[transition-state theory on rev-vdW-DF2//r2SCAN+rVV10] clean Ru(0001), reaction Hf(NMe2)4 → Hf(NMe2)3* + NMe2* (Hf(NMe2)4 = tetrakis(dimethylamido)hafnium) at a full inhibitor layer of pentanenitrile (bound by BuCN → C5H8N* + ½ H2; 2.5 per nm²), at a gas pressure of 10 Pa, in a 1.57 nm² simulation cell (remark: not checked against measurements; an unconfirmed saddle; the inhibitors move aside, over an unknown barrier; the product can fall back, so it assumes a further step that takes 1 s; with estimated vibrations): log10 of net reaction events per site per second at 150 °C, disregarding competing reactions = -25.5, log10 of net reaction events per site per second at 250 °C, disregarding competing reactions = -24.5, log10 of net reaction events per site per second at 350 °C, disregarding competing reactions = -23.7
[ωB97M-V//r2SCAN+rVV10] hydroxylated m-HfO2(-111) (2.3 terminal OH/nm², 2.3 bridging OH/nm²), full inhibitor layer of butanethiol (bound by BuSH + OH* → C4H9S* + H2O), in-plane cell area 1.31 nm², areal density of 3.8 molecules/nm² (remark: r2SCAN+rVV10 missed its lab check on layers' densities and losses; the full layer is unfavourable at 200 °C and 100 Pa): mean ΔEr per molecule = -0.24 eV
[transition-state theory on optB88-vdW//r2SCAN+rVV10] clean TiN(100), Si2Cl6 adsorbed on a full inhibitor layer of aniline (bound by aniline → C6H6N* + ½ H2; 4.5 per nm²), A = 1.78 nm² per cell (remark: not checked against measurements; its electronic state is in doubt; with estimated vibrations): log10 k_des (k_des in s⁻¹) for desorption of the intact molecule at 250 °C = 13.0
[transition-state theory on r2SCAN+rVV10] clean W(110), reaction AlEt3 → AlEt2* + Et* (AlEt3 = triethylaluminium) at a full inhibitor layer of aniline (bound by aniline → C6H6N* + ½ H2; 2.7 per nm²), at a gas pressure of 10 Pa, in a 1.48 nm² simulation cell (remark: not checked against measurements; an unconfirmed saddle; the product can fall back, so it assumes a further step that takes 1 s; with estimated vibrations): log10 of net reaction events per site per second at 150 °C, disregarding competing reactions = -18.2, log10 of net reaction events per site per second at 250 °C, disregarding competing reactions = -16.7, log10 of net reaction events per site per second at 350 °C, disregarding competing reactions = -16.5
[r2SCAN+rVV10] amorphous Al2O3 with 7.2 OH per nm², carrying the product of Ru(chd)(CO)3 → Ru(chd)(CO)2* + CO, reaction Ru(chd)(CO)2* + H2 → Ru(chd)(CO)(H2)* + CO, 1.11 nm² cell (remark: one patch of a glass that a learned potential made; the slab has a lower form): d_Ru-H (new bond, product state) = 1.77 angstrom
[transition-state theory on optB88-vdW//r2SCAN+rVV10] clean Mo(110), reaction Ru(tmm)(CO)3 → Ru(tmm)(CO)2* + CO* (Ru(tmm)(CO)3 = tricarbonyl(trimethylenemethane)ruthenium) at a full inhibitor layer of butanal (bound by butanal → C4H7O* + ½ H2; 5.9 per nm²), less one molecule per cell,, at a gas pressure of 10 Pa, in a 1.54 nm² simulation cell (remark: not checked against measurements; from a constrained structure, not a true saddle; the inhibitors move aside, over an unknown barrier; the top may be a constrained point on the way into the layer; the top may be too high; with estimated vibrations): log10 of the first-order rate constant for reaction of the adsorbed species, in s⁻¹, at 250 °C = -7.3
[optB88-vdW//r2SCAN+rVV10] clean Co(0001), reaction [C3H9O3Si]* + MoCl5 → Cl* + [C3H9O3Si]MoCl4* at a full inhibitor layer of trimethoxy(propyl)silane (bound by Si(nPr)(OMe)3 → SiC6H15O3* + ½ H2; 1.4 per nm²), less one molecule per cell,, A = 1.47 nm² per cell (remark: not checked against measurements; its electronic state is in doubt; other bonds change too): ΔE, separated reactants → adsorbed products = -5.07 eV
[r2SCAN+rVV10] β-Si3N4(0001) slab with coverages of 6.0 nm⁻² for Si-H and 6.0 nm⁻² for NH, reaction N-H* + RuCp2 → N-Ru(C5H5)* + CpH (RuCp2 = bis(cyclopentadienyl)ruthenium), A = 1.50 nm² per cell (remark: this method missed its lab check on barriers): activation energy Ea referenced to the adsorbed state = 3.10 eV, transition-state energy relative to the separated reactants = 2.47 eV